DFT-HSE06 run on HfZrNbN2 in R3m finished: calculated band gap = 0.00 eV
SevenNet-0 (machine-learned potential) run on monoclinic RuFe₂Nb₉ in C2/m, biaxially strained by +2% in the (001) plane, cell otherwise fixed finished: energy relative to the unstrained cell = 14.99 meV/atom, mean in-plane stress, positive in tension = 6.622 GPa